{"compound": "the gas-phase reaction [Pb(OiPr)2]2 → 2 Pb(OiPr)2", "method": "r2SCAN-D4//PBE0-D3(BJ)", "remark": "not checked against measurements", "dissociation enthalpy at 298 K [kJ/mol]": 174.8}
{"compound": "gas-phase reaction [AlBr3]2 → 2 AlBr3", "method": "CCSD(T)//PBE0-D3(BJ)", "dissociation enthalpy at 298 K [kJ/mol]": 115.7}
{"compound": "the gas-phase reaction [Y(OSiMe3)3]2 → 2 Y(OSiMe3)3", "method": "ωB97M-V//PBE0-D3(BJ)", "remark": "not checked against measurements", "dissociation enthalpy at 298 K [kJ/mol]": 313.2, "Gibbs energy of reaction at 298 K and 1 bar [kJ/mol]": 215, "Gibbs energy of reaction at 500 K and 1 bar [kJ/mol]": 146, "Gibbs energy of reaction at 700 K and 1 bar [kJ/mol]": 79}
{"compound": "gas-phase reaction [GaH2F]2 → 2 GaH2F", "method": "CCSD(T)//PBE0-D3(BJ)", "remark": "not checked against measurements", "dissociation enthalpy at 298 K [kJ/mol]": 164.4}
{"compound": "gas-phase reaction [ZnH(vinyl)]2 → 2 ZnH(vinyl)", "method": "ωB97M-V//PBE0-D3(BJ)", "remark": "not checked against measurements", "dissociation enthalpy at 298 K [kJ/mol]": 35.7, "Gibbs energy of reaction at 298 K and 1 bar [kJ/mol]": -9, "Gibbs energy of reaction at 500 K and 1 bar [kJ/mol]": -42, "Gibbs energy of reaction at 700 K and 1 bar [kJ/mol]": -74}
{"compound": "gas-phase reaction [Pb(OEt)2]2 → 2 Pb(OEt)2", "method": "ωB97M(2)//PBE0-D3(BJ)", "remark": "not checked against measurements", "dissociation enthalpy at 298 K [kJ/mol]": 175.8}
{"compound": "the gas-phase reaction Mo2Cl8 → 2 MoCl4", "method": "ωB97M-V//PBE0-D3(BJ)", "remark": "not checked against measurements; a ground state's spin is unsure", "dissociation enthalpy at 298 K [kJ/mol]": 48.9}
{"compound": "gas-phase reaction [Y(OH)3]2 → 2 Y(OH)3", "method": "CCSD(T)//PBE0-D3(BJ)", "remark": "not checked against measurements", "dissociation enthalpy at 298 K [kJ/mol]": 274.7}
{"compound": "the gas-phase reaction [V(NHMe)4]2 → 2 V(NHMe)4", "method": "ωB97M-V//PBE0-D3(BJ)", "remark": "not checked against measurements; spin-contaminated; a ground state's spin is unsure", "dissociation enthalpy at 298 K [kJ/mol]": 74.7, "Gibbs energy of reaction at 298 K and 1 bar [kJ/mol]": 4, "Gibbs energy of reaction at 500 K and 1 bar [kJ/mol]": -44, "Gibbs energy of reaction at 700 K and 1 bar [kJ/mol]": -91}
{"compound": "gas-phase reaction [Al(NMe2)3]2 → 2 Al(NMe2)3", "method": "PBE0-D3(BJ)", "remark": "not checked against measurements", "dissociation enthalpy at 298 K [kJ/mol]": 200.9, "reaction entropy at 298 K and 1 bar [J/(mol K)]": 208}
{"compound": "gas-phase reaction [Mg(iPr)2]2 → 2 Mg(iPr)2", "method": "r2SCAN-D4//PBE0-D3(BJ)", "remark": "not checked against measurements", "dissociation enthalpy at 298 K [kJ/mol]": 125.3}
{"compound": "gas-phase reaction [Li(OtBu)]2 → 2 Li(OtBu)", "method": "CCSD(T)//PBE0-D3(BJ)", "remark": "not checked against measurements", "dissociation enthalpy at 298 K [kJ/mol]": 240.1}
{"compound": "gas-phase reaction [BMe2F]2 → 2 BMe2F", "method": "ωB97M-V//PBE0-D3(BJ)", "remark": "not checked against measurements; the dimer is a loose pair", "dissociation enthalpy at 298 K [kJ/mol]": 11.9, "Gibbs energy of reaction at 298 K and 1 bar [kJ/mol]": -26, "Gibbs energy of reaction at 500 K and 1 bar [kJ/mol]": -56, "Gibbs energy of reaction at 700 K and 1 bar [kJ/mol]": -86}
{"compound": "gas-phase reaction [BMe2(OH)]2 → 2 BMe2(OH)", "method": "PBE0-D3(BJ)", "remark": "not checked against measurements; the dimer is a loose pair", "dissociation enthalpy at 298 K [kJ/mol]": 20.8, "reaction entropy at 298 K and 1 bar [J/(mol K)]": 141}
{"compound": "gas-phase reaction [Mg(SiMe3)2]2 → 2 Mg(SiMe3)2", "method": "ωB97M-V//PBE0-D3(BJ)", "remark": "not checked against measurements", "dissociation enthalpy at 298 K [kJ/mol]": 70.0, "Gibbs energy of reaction at 298 K and 1 bar [kJ/mol]": 15, "Gibbs energy of reaction at 500 K and 1 bar [kJ/mol]": -26, "Gibbs energy of reaction at 700 K and 1 bar [kJ/mol]": -66}
{"compound": "gas-phase reaction Zr2F8 → 2 ZrF4", "method": "r2SCAN-D4//PBE0-D3(BJ)", "remark": "not checked against measurements", "dissociation enthalpy at 298 K [kJ/mol]": 94.9}